Al2SeS in P-6m2, neutral Al vacancy (next to 1 Al and 3 Se), 32-atom cell, from the pure elements / PET-OMat-S+D3(BJ) (machine-learned potential) / formation enthalpy: 2.25 eV
C11b tungsten silicide(001) surface, film thickness 15.6 Å / GGA-PBEsol / calculated band-gap energy: 0.00 eV; vs lab value: WSi2 (hexagonal, P6222): band gap 0.4 eV (film, thermal gap from intrinsic region above 800 K, metastable phase, sheet resistivity vs temperature)
PtCoO2 delafossite(11-20) surface, film thickness 7.0 Å / GGA-PBEsol / N(E) within ~0.2 eV of EF: 0.530 states/eV per atom / spin polarization ratio near the Fermi energy: -28.57 % / largest single-site spin moment (m_max): 1.530 μ_B
SnSSe, neutral S-on-Sn antisite (next to 2 S and 4 Se) in a sheet, supercell size: 36 atoms / HSE06@PBE / calculated largest Eg near the Fermi energy: 1.556 eV / calculated ε(lowest unoccupied) − ε(highest occupied): 1.556 eV
Cu3Al in Pmmn, (100) surface, 8.3 Å film / LDA (remark: doubtful: it includes the strain energy of another functional's geometry) / surface energy γ: 1.68 J/m²
Cs2SrPbF6 (cesium strontium lead fluoride) in Fm-3m / GGA-PBEsol / V/N: 21.7 Å³ per atom
CoPtGeSi in Pmc21 / r²SCAN / V/N: 13.9 Å³ per atom
TiCoSi (titanium cobalt silicide) in Pnma / LDA / N(E) within ~0.4 eV of EF: 0.766 states/eV per atom
Ru in Fm-3m, (110) surface, 9.3 Å film / GGA-PBE (remark: doubtful: it includes the strain energy of another functional's geometry) / surface energy γ: 2.85 J/m²
intermetallic PtCu2Al6 in P-3m1, Si incorporated on the Al sublattice (next to 1 Cu and 3 Pt), 4.17% Si substitution / GGA-PBEsol / unit-cell edge length a: 4.078 Å / lattice parameter c: 10.06 Å / average bond length at the dopant site (4 nearest neighbors): 2.457 Å / relative change in mean atomic volume: -0.509 %
KNa2AuO2 (potassium sodium gold oxide) in Pnnm / PBE+D3 (remark: doubtful: it includes the strain energy of another functional's geometry) / enthalpy of formation: -1.12 eV/atom
In3Se2S, sheet / LDA / EA: 4.40 eV
SiO2 in I-4m2, neutral O vacancy (site 3 of 3), 30-atom cell / GGA-PBEsol / average outward movement of the atoms coordinating the defect site: -0.262 Å / maximum host-atom displacement: 0.264 Å
intermetallic ZrMo2 in I4_1/amd, neutral Zr monovacancy, -0.8% biaxial (001) strain, 24-atom supercell, Mo-rich conditions / PET-OMat-S (machine-learned potential) / formation enthalpy: 4.25 eV
HfZrN2 in Pmma, Cl substituting for N (next to 4 Hf and 2 Zr), 1 in 16 / GGA-PBEsol / energy of substitution: 4.15 eV
In2GaAlN4 (indium gallium aluminum nitride) in Pm, neutral Al-on-Ga antisite, 32-atom simulation cell, with respect to the elemental phases / GGA-PBE / formation enthalpy: -1.83 eV